Simulation summary

formula & space group & system & functional & result \\
\hline
LuBiO3 & Pnma & electrons & r²SCAN+SOC & S at carrier concentration 1e+18 cm⁻³ and T = 600 K -734 μV/K; S at carrier concentration 1e+19 cm⁻³ and T = 600 K -536 μV/K; S at carrier concentration 1e+20 cm⁻³ and T = 600 K -340 μV/K; S at carrier concentration 1e+21 cm⁻³ and T = 600 K -155 μV/K \\
ordered Mg$_{0.5}$Cd$_{0.5}$Te$_{0.75}$Se$_{0.25}$ & C2 & n-type carriers & r²SCAN+SOC & S at carrier concentration 1e+18 cm⁻³ and T = 600 K -358 μV/K; S at carrier concentration 1e+19 cm⁻³ and T = 600 K -174 μV/K; S at carrier concentration 1e+20 cm⁻³ and T = 600 K -55 μV/K \\